| compound | space group | case | method | remark | result |
|---|---|---|---|---|---|
| GaAl3P4 | P-43m | Cr on Ga's site, an ordered alloy, with the pure elements as reservoirs | r²SCAN with HSE06 band edges | not checked against measurements | midgap formation energy 1.54 eV; stable charge state q at midgap E_F 0.00 e |
| BiSbTe3 | P2/m | Pb replacing Sb, an ordered alloy, with the pure elements as reservoirs | rev-vdW-DF2 with HSE06 band edges | an unsure finite-size correction; not checked against measurements | midgap formation energy -0.47 eV; stable charge state q at midgap E_F -1 e |
| Al3N4Y | Cm | Re replacing Y, an ordered alloy, with the pure elements as reservoirs | r²SCAN with HSE06 band edges | not checked against measurements | midgap formation energy 3.42 eV; stable charge state q at midgap E_F 2 e |
| zircon (O4SiZr) | - | Bi replacing Si, with the pure elements as reservoirs | rev-vdW-DF2 with HSE06 band edges | not converged with the cell's size; not checked against measurements | midgap formation energy 8.97 eV; stable charge state q at midgap E_F -1 e |
| 3R-MoS2 | R3m | Be replacing Mo, with the pure elements as reservoirs | r²SCAN+rVV10 with HSE06 band edges | a lower state may be missing; not checked against measurements | midgap formation energy 4.51 eV; stable charge state q at midgap E_F -1 e |
| PbZrO3 | Pbam | S on O's site, on the 4f site with 2 Zr neighbours at a mean 2.05 Å, with the pure elements as reservoirs | hybrid DFT (HSE06) | a lower state may be missing; not checked against measurements | midgap formation energy 3.03 eV; stable charge state q at midgap E_F 0.00 e; defect formation energy at the valence band maximum (q = 0) 3.03 eV; defect formation energy at the valence band maximum (q = -2) 10.54 eV |
| tetragonal O3PbTi | P4mm | Ca replacing Ti, with the pure elements as reservoirs | rev-vdW-DF2 with HSE06 band edges | not converged with the cell's size; not checked against measurements | midgap formation energy 2.18 eV; stable charge state q at midgap E_F -2 e |
| In3AlAs4 | P-43m | Cd on Al's site, an ordered alloy, with the pure elements as reservoirs | r²SCAN+rVV10 with HSE06 band edges | not checked against measurements | midgap formation energy 1.27 eV; stable charge state q at midgap E_F -1 e |
| ordered Ga0.5Al0.5Sb | P-4m2 | Cu replacing Ga, an ordered alloy, with the pure elements as reservoirs | rev-vdW-DF2 with HSE06 band edges | not checked against measurements | midgap formation energy 1.23 eV; stable charge state q at midgap E_F -2 e |
| rhombohedral BaO3Ti | - | Sn replacing Ba, with the pure elements as reservoirs | rev-vdW-DF2 with HSE06 band edges | not checked against measurements | midgap formation energy 4.59 eV; stable charge state q at midgap E_F 0.00 e |
| monoclinic As2Se3 | P21/c | Li on As's site, on the 4e site with 3 Se neighbours at a mean 2.42 Å, with the pure elements as reservoirs | hybrid DFT (HSE06) | not checked against measurements | midgap formation energy -0.86 eV; stable charge state q at midgap E_F 0.00 e; defect formation energy at the valence band maximum (q = +2) -1.94 eV; defect formation energy at the valence band maximum (q = 0) -0.86 eV; defect formation energy at the valence band maximum (q = -2) 1.61 eV |
| yttrium aluminum garnet (Al5O12Y3) | - | Sr replacing Al, on the 16a site with 6 O neighbours at a mean 1.92 Å, with the pure elements as reservoirs | hybrid DFT (HSE06) | not checked against measurements | midgap formation energy 3.90 eV; stable charge state q at midgap E_F -1 e; defect formation energy at the valence band maximum (q = +1) 5.28 eV; defect formation energy at the valence band maximum (q = -1) 7.05 eV |